harmonic transition-state theory on optB88-vdW//rev-vdW-DF2 predicts that the loss of one I atom from adsorbed Al(CH3)I2 to the Mo(110) surface, leaving Al(CH3)I* and I* (remark: the same calculation in rev-vdW-DF2 missed its lab check on barriers; a bond is so stretched that an adsorbate may be little more than its pieces; a pose with a barely broken bond is lower) has a log10 k_fwd (s⁻¹) at 200 °C of 11.1, a log10 k_fwd (s⁻¹) at 300 °C of 11.3 and a log10 k_fwd (s⁻¹) at 400 °C of 11.5.
LAK on r2SCAN geometries gives a Zn atom (bonded to 4 O; 3.47 Å from the defect) at interstitial H (charge -1; as a hydroxyl; nearest metals Zn at 2.5 Å, Ga at 2.7 Å, Zn at 2.7 Å, In at 2.9 Å and In at 2.9 Å) in amorphous InGaZnO_x (In/Ga/Zn molar ratio 2/1/3) (remark: such values missed their lab check; a learned potential made the glass; it may ionize in a larger cell; metals trap two of the electrons, and in HSE06 such forms are almost never as stable as charge +1; includes a lasting rearrangement of the glass) a ⁶⁷Zn quadrupolar coupling constant C_Q of 29.6 MHz.
r2SCAN + one-dimensional multiphonon theory with HSE06 coupling predicts that N on O's site in ZrSiO4 in I41/amd (net spin 1 μB at charge 0 and 0 μB at charge -1) (remark: from an extrapolated curve; other routes probably dominate; near or past the s-wave limit, so it only shows fast capture; such values missed their lab check badly, and real capture can be far faster) has a σp (direct multiphonon, 300 K, q = -1) of 4.1e-14 cm².
a mean-field microkinetic model on RPBE//rev-vdW-DF2 (worse than guessing on published processes) predicts that thermal ALD of Ni on Ni(111) from Ni(tmeda)Cl2, then O2, then NH3 (doses: 10 Pa for 2 s then 100 Pa for 10 s then 100 Pa for 10 s, with 5 s purges, tmeda: tetramethylethylenediamine) (remark: this model missed its lab check; the model has no sink for the precursor's carbon, so any that stays limits growth; the precursor may be bound too weakly, as this method favours another spin; saturation is unsure, as dense layers rebuild the surface; no growth of Ni, with solid C favoured; that may be false, as this functional puts deposition too far uphill) has a net Ni growth per cycle at 200 °C of 0.00 atoms/nm² and a net Ni growth per cycle at 300 °C of 0.00 atoms/nm².